First-principles data

At the BEEF-vdW on rescaled rev-vdW-DF2 geometries level, substitutional N at a lattice site 2.2 Å below the stepped Ir(211) surface (N displaced from the lattice site after relaxation) (remark: the same calculation in rev-vdW-DF2 missed its lab check on pure metals; metastable, as the impurity lies over 1 eV lower away from the site) shows an E_form(N_Ir) with respect to NH3(g) − 3/2 H2(g) and solid Ir of 3.89 eV and an impurity segregation energy, E(this site) − E(same site type 4.6 Å deep) of -0.65 eV.

According to r2SCAN+rVV10 on rescaled rev-vdW-DF2 geometries, Si substituting for one Mo atom in the outermost plane of stepped Mo(321) (remark: the same calculation in rev-vdW-DF2 missed its lab check on pure metals) has a formation energy of substitutional Si on the Mo site (referenced to the elemental solids) of -2.08 eV and an impurity segregation energy, E(this site) − E(same site type 4.0 Å deep) of -1.68 eV.